Simulation summary

Crystal	Space group	System	Method	Remark	Result
anatase TiO2:Bi,Ta (1 Bi and 1 Ta at Ti sites, 8-formula-unit cell)	-	lowest-energy configuration found, zero stress	LDA	the same calculation in r2SCAN+rVV10 missed its lab check; these methods wrongly put other TiO2 phases below rutile	relative phase energy E − E(rutile) -53.6 meV per formula unit
perovskite-structured BaSnO3	-	(110) film at -2% biaxial strain, space group Cmmm, pseudocubic axes a ≤ b	PBEsol on r2SCAN+rVV10 geometries	this method missed its lab check; functionals give different space groups	ε_∞,aa 4.82; ion-clamped dielectric constant along b 4.82; optical-frequency dielectric constant for E ∥ c 4.76
Sc at the Σ7 (21-30)[0001] symmetric tilt grain boundary in hcp Ru	-	substituting for Ru 1.1 Å from the boundary plane, one solute atom per 0.61 nm²	r2SCAN	this method missed its lab check	ΔE_seg (bulk Ru substitutional reference, negative = exothermic segregation) -0.98 eV
gaseous CdF	-	name: cadmium monofluoride	binary-encounter-Bethe (BEB) theory on Hartree-Fock orbitals with an ωB97M-V threshold	not checked against measurements	electron-impact ionization rate constant (Maxwellian EEDF, T_e = 2 eV) 1.7e-16 m³/s; electron-impact ionization rate constant (Maxwellian EEDF, T_e = 3 eV) 1.1e-15 m³/s; electron-impact ionization rate constant (Maxwellian EEDF, T_e = 5 eV) 6.3e-15 m³/s; electron-impact ionization rate constant (Maxwellian EEDF, T_e = 10 eV) 3.2e-14 m³/s
TiSi(210) surface reaction CH3NH2* → CH3NH* + H* (Si-terminated slab, cell edges b < c < a)	-	-	optB88-vdW//rev-vdW-DF2	the same calculation in rev-vdW-DF2 missed its lab check	forward activation barrier from the adsorbed reactant 1.22 eV; energy of the activated complex relative to the reactant in the gas phase -0.19 eV
sublimation 1/2 La2(C4H14NSi2)6(s) → LaC12H42N3Si6(g) (C4H14NSi2 has SMILES C[SiH](C)[N-][SiH](C)C)	-	crystalline molecular solid, P-1 symmetry, primitive-cell Z = 2	r2SCAN+rVV10//rev-vdW-DF2	the same calculation in rev-vdW-DF2 missed its lab check on differences between like compounds	static sublimation energy without vibrational contributions 176.6 kJ/mol; heat of sublimation at 298 K 169.8 kJ/mol
ZnInGaO4	R3m	Fe on In's site, ordered model, charge +2, 3 unpaired electrons, no free-carrier scattering, 1e20 defects/cm³, averaged over directions	PBEsol (partly with r2SCAN force constants) + T-matrix and Boltzmann transport	the same calculation in r2SCAN missed its lab check on dopants that give free carriers; leaves out scattering by the defect's spin or reorientation; the change in the bonds probably reaches beyond the atoms calculated; the real, disordered material conducts heat much less well	lattice thermal conductivity κ_L at 300 K in the mass-only approximation for defect scattering 22.3 W/m·K
Pt(MeCp)(CH3)3 adsorbed on Si-terminated PtSi(011) (axes b < a < c)	-	-	detailed balance with unit sticking on rev-vdW-DF2	this method missed its lab check on binding energies	log10 of the desorption rate constant in s⁻¹ at 200 °C 8.1; log10 of the desorption rate constant in s⁻¹ at 300 °C 9.8; log10 of the desorption rate constant in s⁻¹ at 400 °C 11.0
gaseous P(NH2)⁻	-	doublet, anion of: amidophosphorus	ωB97X-D3(BJ)	-	harmonic wave number ν̃ of vibration 1 of 6 in order of increasing energy 402 cm⁻¹; harmonic wave number ν̃ of vibration 2 of 6 in order of increasing energy 758 cm⁻¹; harmonic wave number ν̃ of vibration 3 of 6 in order of increasing energy 925 cm⁻¹; harmonic wave number ν̃ of vibration 4 of 6 in order of increasing energy 1583 cm⁻¹; harmonic wave number ν̃ of vibration 5 of 6 in order of increasing energy 3547 cm⁻¹; harmonic wave number ν̃ of vibration 6 of 6 in order of increasing energy 3626 cm⁻¹
the reaction SiIOCH(CH3)2* → SiOCH(CH3)2* + I* on Si-terminated C54-TiSi2(111)	-	-	RPBE//rev-vdW-DF2	no saddle, as the path falls straight to the products	E_a along the proposed path (from the adsorbed reactant) 0.60 eV
gaseous CCl3O⁺	-	singlet, in loosely held pieces, cation of: trichloromethoxy radical	ωB97X-D3(BJ)	-	vibrational zero-point energy 0.312 eV; lowest normal-mode frequency (harmonic) 43 cm⁻¹; highest ν_harm 2374 cm⁻¹
monoclinic hafnia	P21/c, No. 14	nearest-neighbor C_O–F_O pair, charge 0, spin 1/2, on the O site with 4 Hf at a mean 2.20 Å and the O site with 3 Hf at a mean 2.08 Å, about C1 symmetry, nucleus: Hf with 6 O at 2.06 to 2.25 Å and 1 C at 2.24 Å, 2.24 Å from the atom with the most spin	r2SCAN on HSE06 geometries	this charge is never the stable one	spin density integrated over the atom's Voronoi cell 0.030 electrons
gaseous RuH(PF3)4	-	name: hydridotetrakis(trifluorophosphine)ruthenium	r2SCAN-D4//ωB97X-D3(BJ)	not checked against measurements	vertical ionisation energy (VIE) 8.02 eV; first adiabatic ionization energy 7.30 eV; VEA 2.29 eV; EA_adiab 3.35 eV; vertical photodetachment energy of the anion 4.46 eV
bare W(110)	-	reaction [C5H7O2]* + Mo(cht)(CO)3 → [C5H7O2]Mo(cht)(CO)2* + CO (Mo(cht)(CO)3 = tricarbonyl(cycloheptatriene)molybdenum) at a full inhibitor layer of acetylacetone (enol) (bound by Hacac → C5H7O2* + ½ H2; 2.7 per nm²), 1.48 nm² cell	rev-vdW-DF2//r2SCAN+rVV10	not checked against measurements; a spectator ligand has slipped on or left its metal	energy of the adsorbed products relative to the separated reactants 1.14 eV
Mo(110) (clean surface)	-	reaction Si(nPr)(OMe)3 → Si(nPr)(OMe)2* + OMe* (Si(nPr)(OMe)3 = trimethoxy(propyl)silane), 1.12 nm² supercell	optB88-vdW//r2SCAN+rVV10	not checked against measurements	reaction energy to the adsorbed products relative to the separated reactants (annealed surface) -2.78 eV
a bilayer of WSSe (Se-W-S from the bottom) on WSe2 midway between AbA BaB and AbA CbC stacking	-	sites lettered from the bottom, anions in capitals, strained to a common lattice	optB86b-vdW	not checked against measurements; sensitive to the choice of valence shells	E − E(AbA BaB) 26.05 meV per unit cell; vdW gap d_vdW (atomic plane to atomic plane) 3.364 angstrom